Formula & Space group & System & Method & γ_surf [J/m^2] \\
\hline
Ti2Al(10-10) surface & P-62m & 8.7 Å thick & r²SCAN & 1.89 \\